DFT results

Within PBEsol (partly with r²SCAN force constants) + T-matrix and Boltzmann transport, a W_C center in 4H-SiC in P6₃mc, No. 186 (4H polytype, hexagonal C site, charge state +2, W relaxed off-center, resembling a vacancy-interstitial pair, free-carrier scattering neglected, defect concentration 1×10²⁰ cm⁻³, directionally averaged) (remark: the same calculation in r2SCAN missed its lab check on dopants that give free carriers; the defect's scattering is probably a little low; from a small supercell, whose images affect the defect strongly) is found to have a lattice thermal conductivity at 300 K (with only the defect's force-constant change) of 136 W/(m K).